optB88-vdW run on Ni2AuZn3 [P4/mmm], lattice parameters set to Ni2AuCu3 values (remark: doubtful) finished: density of states within about 0.2 eV of the Fermi level = 0.427 states/eV per atom